DFT results

crystal & space group & case & method & result \\
\hline
Hg4PbSe2Te3 & R3m, No. 160 & - & GAM & formation energy -0.07 eV/atom \\
LuNbO4 & P21/c, No. 14 & - & PBEsol & G_VRH 89.41 GPa; E_Hill 231.7 GPa; Hill-averaged Poisson ratio 0.296; aggregate compressional wave velocity V_P 6.510 km s⁻¹; S-wave velocity of the polycrystalline material 3.506 km s⁻¹ \\
Co4Hf6MoW & I4/mmm, No. 139 & on the lattice of Al6MoWCo4 & r2SCAN & lowest optical phonon frequency at Γ (imaginary shown as negative) 81.02 cm-1 \\
Al3As3InSb & P3m1, No. 156 & +1.5% biaxial strain in the (10-10) plane & optB88-vdW & volume per atom 27.3 A^3/atom \\
SeSn & Fmm2, No. 42 & at 3 GPa & LDA & near-Fermi-level density of states (DOS, window half-width ≈ 0.2 eV) 0.179 states/eV per atom; mean Fermi velocity ⟨v_F⟩ 4.854 10⁵ m/s \\
GaGeRu & F-43m, No. 216 & - & r2SCAN+rVV10 & formation energy -0.06 eV/atom \\
CsF6KPb & P3m1, No. 156 & - & HSE06 & calculated lowest direct bandgap 5.676 eV \\
La2SbSe & R-3m, No. 166 & - & PET-OMAD-S (machine-learned potential) & K_0 62 GPa \\
AgBaSn & P-6m2, No. 187 & - & r2SCAN & ρ 6.380 g/cm^3; average distance from each atom to its closest neighbor 3.127 Å; a-axis lattice constant 4.987 Å; lattice constant c 4.397 Å; mean Ag-site bond distance (CN = 3) 2.879 Å \\
LaLiSTe & R-3m & - & LDA & m_h* (harmonic average over directions) 0.841 m_e \\
AgO4VZn & I-4, No. 82 & - & HISS & elastic modulus C33 84.22 GPa; elastic modulus C44 21.53 GPa; Hill-averaged Poisson ratio 0.366; aggregate compressional wave velocity V_P 4.425 km s⁻¹; S-wave velocity of the polycrystalline material 2.036 km s⁻¹; θ_D^el 274.2 K \\
AlNi2Pd & P4/mmm, No. 123 & at 5 GPa & LDA & near-Fermi-level density of states (DOS, window half-width ≈ 0.2 eV) 1.110 states/eV per atom; mean Fermi velocity ⟨v_F⟩ 2.362 10⁵ m/s; spin polarisation in the vicinity of the Fermi level -4.33 %; maximum local spin moment 0.049 Bohr magnetons \\